A neutral In atom on Ga's site in clean GaN(0001)-2×2 with Ga adatoms, strained by +3.0% in its plane (1.11 nm² cell) was studied in r2SCAN+rVV10, where its mean length of the In atom's bonds to the host (in an adatom's place) equals 2.65 Å, its mean length of the In atom's bonds to the host (in the top atomic layer (a site that bears an adatom)) equals 2.37 Å, its mean length of the In atom's bonds to the host (in the top atomic layer (a threefold site)) equals 2.15 Å, its average bond distance ⟨r⟩ to the surrounding host atoms for In in the third atomic plane equals 2.16 Å and its mean length of the In atom's bonds to the host (in the fifth atomic layer) equals 2.15 Å.

Within r2SCAN+rVV10, the reaction In (adatom) + Si (top layer) → In (top layer) + Si (adatom) (incorporation of an adatom) on clean Si(001)-(2×1) under −1.5% biaxial strain (2.29 nm² slab cell) is found to have a mean In–host bond length (In as an adatom) of 2.74 Å and an avg. In-host bond distance (top-layer site) of 2.61 Å.